DFT results

| Formula | System | Method | Remark | E_f (vs. SiH4(g), H2(g)) [eV] | Adsorption energy penalty vs. the clean surface (positive = weaker binding) [eV] |
|---|---|---|---|---|---|
| SiH3 adsorbed on Ru(0001) with an O precoverage of 5.9 nm⁻² | A = 1.02 nm² | optB88-vdW//rev-vdW-DF2 | the same calculation in rev-vdW-DF2 missed its lab check on clean surfaces | -1.78 | 0.59 |